DFT results

Task: estimate the r2SCAN result for interstitial H (charge +1) in amorphous ternary oxide containing indium and gallium in a mole ratio of 1 to 5 (remark: not checked against measurements; a learned potential made the glass; with the core hole its sign may differ; some sites include a lasting rearrangement of the glass).
Answer: 1σ spread over 32 sites of the initial-state O 1s core-level shift, site-averaged over non-hydroxyl O atoms within 4 Å of the defect, relative to those atoms without the defect 0.08 eV

Q: What does r2SCAN give for interstitial H (charge -1) in amorphous phase of In-Ga-Zn-O with 2:1:2 cation stoichiometry (remark: not checked against measurements; a learned potential made the glass; with the core hole its sign may differ; some sites aren't minima in HSE06; some sites include a lasting rearrangement of the glass; most sites probably have a lower form)?
A: The scatter (1σ) of the initial-state O 1s binding-energy shift among 28 sites, each averaged over the O within 4 Å of the defect, relative to the same atoms without it is 0.09 eV.